Computed values

According to PBEsol, half-Heusler AlLiGe has a shear modulus (VRH average) of 50.65 GPa, a VRH Young's modulus of 118.7 GPa, an elastic stiffness c11 of 118.8 GPa, an elastic stiffness c12 of 31.04 GPa, an elastic stiffness c44 of 55.73 GPa and a ν_VRH of 0.172. According to HSE06, Al3MgBa (I-4m2) (remark: without LO-TO splitting) has a top zone-centre optical mode of 316 cm-1.